With rev-vdW-DF2, we obtain for rhombohedral K2NbO6Ta (R3m, rhombohedral) (-1.5% biaxial strain in the (0001) plane) (remark: doubtful) a hole effective mass (harmonic mean over directions) of 1.509 m0.
Calculations on rhombohedral MgO3Ti (R3m, rhombohedral) with PBEsol+U yield a hole effective mass (harmonic mean over directions) of 1.460 m0.
Calculations on trigonal Se (-1% uniaxial strain along [11-20]) with PBE+D3+SOC (remark: doubtful: it relaxed to a cell whose proportions differ from the given one's by over 8%) yield a hole effective mass (harmonic mean over directions) of 0.145 m0, a strain-induced change in total energy of 0.147 meV/atom and a uniaxial stress σ (positive in tension) of -0.244 GPa. In experiments on unstrained Se (trigonal, P3121), the hole mass is 1.4 m_e (density-of-states).
With DFT-PBEsol, we obtain for mullite-type Al4Bi2O9 (-2.25% biaxial strain in the (001) plane) a hole effective mass (harmonic mean over directions) of 1.911 m0, a strain-induced change in total energy of 9.777 meV/atom and a mean biaxial stress (tension positive) of -5.670 GPa.
With DFT-PBE, we obtain for monoclinic CrO6W (P21, monoclinic) (remark: doubtful) a hole effective mass (harmonic mean over directions) of 1.519 m0.
With optB88-vdW, we obtain for hexagonal MoTe4W (P-6m2, hexagonal) (remark: doubtful) a hole effective mass (harmonic mean over directions) of 1.288 m0.
With DFT-PBEsol, we obtain for an atomically thin sheet of BiSbSeTe2 (+3% uniaxial strain in its plane, at right angles to a shortest lattice vector) a hole effective mass (harmonic mean over directions) of 0.409 m0, a strain-induced change in total energy of 4.917 meV/atom and a 2D uniaxial stress σ (positive in tension) of 1.791 N/m.
With DFT-PBEsol, we obtain for an atomically thin sheet of MoSe4W (+1% biaxial strain in its plane) a hole effective mass (harmonic mean over directions) of 0.513 m0, a strain-induced change in total energy of 2.630 meV/atom and an average in-plane stress σ2D (+ tensile, − compressive) of 1.421 N/m.
Calculations on InGaP2 (P3m1) with DFT-PBE yield a hole effective mass (harmonic mean over directions) of 0.163 m0.
With DFT-PBE, we obtain for orthorhombic Bi2BrClO4Sr2 (Amm2, orthorhombic) (-2.25% biaxial strain in the (001) plane) a hole effective mass (harmonic mean over directions) of 2.529 m0, a strain-induced change in total energy of 8.745 meV/atom and a mean biaxial stress (tension positive) of -2.835 GPa.
Calculations on rhombohedral CdO6Sn2Zn (R3, rhombohedral) with PBE+D3 yield a hole effective mass (harmonic mean over directions) of 2.530 m0.
With DFT (LDA), we obtain for an atomically thin sheet of S3SeW2 (+3% uniaxial strain along a shortest lattice vector) (remark: doubtful) a hole effective mass (harmonic mean over directions) of 0.413 m0.
With mBJ, we obtain for Hf2ZrSnSe8 (I-42m) a hole effective mass (harmonic mean over directions) of 0.563 m0.
With DFT-PBEsol, we obtain for rhombohedral GaInO6Sc2 (R3, rhombohedral) (+3% uniaxial strain along [1-100], other dimensions held) (remark: doubtful) a hole effective mass (harmonic mean over directions) of 1.936 m0.
Calculations on Y3Si6N11 (P4bm) (+3% biaxial strain in the (001) plane) with DFT-PBEsol yield a hole effective mass (harmonic mean over directions) of 1.986 m0, a strain-induced change in total energy of 23.14 meV/atom and a mean biaxial stress (tension positive) of 10.15 GPa.
Calculations on monoclinic B5N6Sb (Cm, monoclinic) with rev-vdW-DF2 yield a hole effective mass (harmonic mean over directions) of 1.250 m0.